First-principles data

Q: What does r²SCAN+rVV10 give for MgBi3 (Imm2)?
A: The average Bader charge of Mg is 1.48 e and the average Bader charge of Bi is -0.49 e.

Q: What does r²SCAN+U give for CsK2UF6 (R3)?
A: The μ_0M_s is 0.16 T.

Task: estimate the r2SCAN meta-GGA result for Ti3Ru4Ga (Pmmm).
Answer: mean Ti Bader volume 9.0 Å³, mean Ru Bader volume 18.6 Å³ and mean Ga Bader volume 11.9 Å³

Task: estimate the r2SCAN meta-GGA result for Zr5Al11 (P4mm).
Answer: unscreened free-carrier plasma energy ħω_p 3.38 eV, minimum unscreened plasma energy over polarizations 1.91 eV, energy of the lowest plasmon mode 16.40 eV, absorptance averaged over the solar spectrum in the opaque limit 43 %, light transmittance τv of a 10 nm layer 18 % and energy width ΔE of the hyperbolic window 0.00 eV

Task: estimate the r2SCAN meta-GGA result for La2Ni4PdAs3 (P-4m2).
Answer: volume 17.0 Å^3/atom

Q: What does r2SCAN meta-GGA give for Ti3AuO (Pm-3m)?
A: The theoretical band-gap energy (incl. SOC) is 0.00 eV.

Q: What does r²SCAN+rVV10 give for La5Au2N2 (Ima2)?
A: The elastic tensor component C44 is 20.2 GPa, the elastic tensor component C55 is 18.8 GPa and the elastic tensor component C66 is 27.0 GPa.

Task: estimate the r2SCAN meta-GGA result for the 99Ru Mössbauer spectrum of CaRuRh2Ga4 (R-3m).
Answer: isomer shift at Ru nuclei with respect to a metallic Ru absorber -0.67 mm/s, Ru quadrupole coupling constant -0.20 mm/s, main component Vzz of the EFG tensor at Ru -2.64 ×10²¹ V/m² and asymmetry parameter η of the Ru EFG tensor 0.00

Task: estimate the r2SCAN meta-GGA result for BaRhPt2In4 (R-3m).
Answer: product of resistivity and electron mean free path along the least favourable axis 50.6 ×10⁻¹⁶ Ω m²

Task: estimate the r²SCAN+rVV10 result for BaRh4Bi12 (Im-3).
Answer: number of electrons in occupied 6p states per Bi atom 3.2 and centroid of the occupied Bi 6p PDOS (EF = 0) -3.13 eV

Task: estimate the r2SCAN meta-GGA result for Pt2Cu2Au3 (P-1).
Answer: product of resistivity and electron mean free path along the least favourable axis 14.0 ×10⁻¹⁶ Ω m²

Q: What does r²SCAN+U give for GaCrSbO6 (P4_2nm)?
A: The energy separation to the next valence band of the same spin is 0.02 eV.

Task: estimate the r²SCAN+U result for Ac2FeNpO8 (P-1).
Answer: E_above_hull 112 meV/atom, crystallographic density Dx 7.98 g/cm³ and spin-orbit-corrected formation energy per atom -2.962 eV per atom

Q: What does r²SCAN+rVV10 give for In4SnGeSe8 (R3m)?
A: The theoretical band-gap energy (incl. SOC) is 0.00 eV.

Q: What does r2SCAN meta-GGA give for Zr3RuZn2 (P-3m1)?
A: The interband imaginary permittivity ε″ at 3 eV is 16 and the interband imaginary permittivity ε″ at 5 eV is 7.6.

Task: estimate the r2SCAN meta-GGA result for NiAs-type barium oxide.
Answer: ab-plane effective electron mass 0.63 mₑ and electron effective mass along [001] 0.50 mₑ
In the lab, BaO (phase not stated) shows an electron mass of 0.59 m_e (600 K, Hall mobility) and an electron mass of 0.86 m_e (500 to 700 K, polaron, Hall mobility).

Task: estimate the r2SCAN meta-GGA result for Y4Ga2Ge5 (P2/m).
Answer: partial DOS of Y 4d states at EF per eV and Y atom 0.39, partial DOS of Ga 4s states at EF per eV and Ga atom 0.011, partial DOS of Ga 4p states at EF per eV and Ga atom 0.11, partial DOS of Ge 4s states at EF per eV and Ge atom 0.025 and partial DOS of Ge 4p states at EF per eV and Ge atom 0.15

Task: estimate the r2SCAN meta-GGA result for La2Cu2Ge3 (Cmcm).
Answer: real dielectric function ε1(633 nm) 7.9 and imaginary part of the dielectric function at 633 nm 25

Q: What does r²SCAN+U+rVV10 give for Li2SrMnCl8 (P-1) (remark: Some of its fitted couplings may be false, so none of these values can be relied on)?
A: The antiferromagnetic-to-paramagnetic transition temperature is 5.2 K, the molecular-field ordering temperature is 7.3 K, the Curie–Weiss temperature is 4.8 K, the spin wave (SW) bandwidth WSW is 2.1 meV, the speed of the fastest magnons is 0.34 km s⁻¹ and the lowest magnon propagation speed is 0.24 km s⁻¹.

Q: What does r2SCAN meta-GGA give for Rh5Zn2Sn (I4/mmm)?
A: The modulus of elasticity in shear is 81.6 GPa, the E-modulus is 217 GPa, the lateral contraction ratio ν is 0.33, the crystallographic density Dx is 11.2 g/cm³, the bulk modulus (K) is 208 GPa and the universal anisotropy index A^U is 1.6.

Q: What does r²SCAN+rVV10 give for Rb4SnSiS6 (Cm)?
A: The main component Vzz of the EFG tensor at Sn is -13.8 ×10²¹ V/m², the asymmetry parameter η of the Sn EFG tensor is 0.91, the main component Vzz of the EFG tensor at Si is -3.71 ×10²¹ V/m² and the asymmetry parameter η of the Si EFG tensor is 0.74.

Q: What does r2SCAN meta-GGA give for CaRh2As2 (I4/mmm)?
A: The real dielectric function ε1(633 nm) is 1.5 and the imaginary part of the dielectric function at 633 nm is 17.

Task: estimate the r²SCAN+rVV10 result for Tl3PaSe4 (Cmmm).
Answer: volume 30.8 Å^3/atom

Task: estimate the r2SCAN meta-GGA result for BaLa2MnN4 (Cmcm).
Answer: elastic tensor component C11 176 GPa, elastic tensor component C12 55.2 GPa, elastic tensor component C13 62.3 GPa, elastic tensor component C22 154 GPa, elastic tensor component C23 69.1 GPa and elastic tensor component C33 207 GPa